At the hybrid DFT (HSE06) level, Rh on Cd's site in wurtzite CdS (space group P63mc) shows a d_min(Rh–S), q = +2 of 2.25 Å, a Δr(Rh) from the lattice site, q = +2 of 0.08 Å, a d_min(Rh–S), q = 0 of 2.42 Å and a Δr(Rh) from the lattice site, q = 0 of 0.02 Å.